Computed values

r2SCAN gives HgLi2SiS3Se (Cm, No. 8) (Cm order with 50% unlike pairs) an energy per atom referenced to the Cm-ordered phase with 67% unlike pairs of 12.07 meV/atom.